Within DFT-HSE06, VGe2 (I4/mmm) is found to have a cell volume per atom of 14.3 Å³/atom. Au8In (I4/mmm) (-2.25% uniaxial strain along [110]) was studied in PET-OMat-S (machine-learned potential), where its cell volume per atom equals 18.3 Å³/atom.